| crystal | system | method | remark | result |
|---|---|---|---|---|
| reaction of Ru(acac)2* with H* to form Ru(acac)* and Hacac* on the Ru(0001) surface | Hacac: acetylacetone (enol), acac: acetylacetonate | harmonic transition-state theory on optB88-vdW//rev-vdW-DF2 | the same calculation in rev-vdW-DF2 missed its lab check on barriers; the saddle is only one stage's, and another may be higher; DFT didn't follow the whole path | log10 of the site-normalized forward rate constant in s⁻¹ at unit coverages, 200 °C -5.3; log10 of the site-normalized forward rate constant in s⁻¹ at unit coverages, 300 °C -1.7; log10 of the site-normalized forward rate constant in s⁻¹ at unit coverages, 400 °C 0.9; log10 of the site-normalized backward rate constant in s⁻¹ at unit coverages, 300 °C 2.6 |
| the reaction cyclo[CCCHCH(O)CHCH]* → cyclo[CCCCHCH(O)CH]* + H* on Mo(110) | - | harmonic transition-state theory on r2SCAN+rVV10//rev-vdW-DF2 | the same calculation in rev-vdW-DF2 missed its lab check on barriers | log10 of the rate constant of the forward reaction in s⁻¹ at 200 °C 0.9; log10 of the rate constant of the forward reaction in s⁻¹ at 300 °C 3.1; log10 of the rate constant of the forward reaction in s⁻¹ at 400 °C 4.6; log10 of the site-normalized backward rate constant in s⁻¹ at unit coverages, 300 °C 3.4 |
| the reaction CCCHO* → CHCC* + O* on Rh(211) | - | harmonic transition-state theory on rev-vdW-DF2 | this method missed its lab check on barriers | log10 of the rate constant of the forward reaction in s⁻¹ at 200 °C 2.3; log10 of the rate constant of the forward reaction in s⁻¹ at 300 °C 4.1; log10 of the rate constant of the forward reaction in s⁻¹ at 400 °C 5.4; log10 of the site-normalized backward rate constant in s⁻¹ at unit coverages, 300 °C 2.2 |
| CH<sub>3</sub>C(C)CH<sub>2</sub>(a) → CH<sub>3</sub>C(C)CH(a) + H(a) on the Ir(111) facet | - | harmonic transition-state theory on r2SCAN+rVV10//rev-vdW-DF2 | the same calculation in rev-vdW-DF2 missed its lab check on barriers | log10 of the rate constant of the forward reaction in s⁻¹ at 200 °C 7.9; log10 of the rate constant of the forward reaction in s⁻¹ at 300 °C 8.9; log10 of the rate constant of the forward reaction in s⁻¹ at 400 °C 9.5; log10 of the site-normalized backward rate constant in s⁻¹ at unit coverages, 300 °C 7.2 |